First-principles data

amorphous Al2O3 between W(110) electrodes, Al atom (bonded to 3 O at 1.82 to 1.95 Å and 4 W at 2.71 to 3.21 Å; 2.2 Å into the amorphous Al2O3 from the electrode's outer plane) in a stack by r²SCAN ΔSCF (remark: atoms' shifts narrowly missed their lab check; one small model of the interface; the stack has a lower, rebuilt form; the oxide's binding energies are probably too high) => Al 2p XPS peak position in binding energy (E_F = 0, calibrated to one measured peak) 73.62 eV
amorphous Al2O3 sandwiched between TiN(001) electrodes with 5.2 additional O atoms/nm², Al atom (bonded to 5 O at 1.75 to 1.99 Å; 4.0 Å into the amorphous Al2O3 from the electrode's outer plane) in a stack by PBEsol ΔSCF on r²SCAN geometries (remark: atoms' shifts narrowly missed their lab check; one small model of the interface; the stack has a lower, rebuilt form; the oxide's binding energies are probably too high) => Al 2p XPS peak position in binding energy (E_F = 0, calibrated to one measured peak) 74.13 eV
metal-insulator-metal stack (amorphous HfO2, Ti3AlC(001) electrodes), Al atom (bonded to 1 O at 1.83 Å and 6 Ti at 2.71 to 3.16 Å; in the electrode's outer plane) in a stack by PBEsol ΔSCF on r²SCAN geometries (remark: atoms' shifts narrowly missed their lab check; one small model of the interface; the stack's own moments are left out) => Al 2p XPS peak position in binding energy (E_F = 0, calibrated to one measured peak) 72.93 eV